Simulation summary

When tetragonal TaNi₃ (biaxially strained by -3.6% in the (001) plane) is calculated with BEEF-vdW (remark: without LO-TO splitting), the highest zone-center phonon is 278 cm⁻¹. We ran DFT (r2SCAN) on tetragonal PdCu₂In (P4/mmm, tetragonal) and found that its elastic Debye temperature is 290.4 K. We ran MN15-L on CdIn4P4Se (R3m) and found that its theoretical band gap is 1.08 eV. When Sr4Br3Cl5 (Pm) (+3.6% shear strain between [100] and [010]) is calculated with DFT (PBEsol), the static dielectric constant is 6.3. When Fe3Cu3Sb2As (P-6) is calculated with hybrid DFT (HSE06) (remark: not the ground state), the theoretical band gap is 0.00 eV. When ZnTlAlSe3Te (P1) (-1% biaxial strain in the (001) plane) is calculated with DFT (PBEsol), the volume is 26.7 Å³ per atom. When tetragonal Hf₂TaC₃ (I4/mmm, tetragonal) is calculated with hybrid DFT (HSE06), the theoretical band gap is 0.00 eV. When monoclinic Sr₂CdI₆ (C2/m, monoclinic) is calculated with DFT (PBEsol) (remark: doubtful: it includes the strain energy of another functional's geometry), the formation energy is -1.50 eV per atom.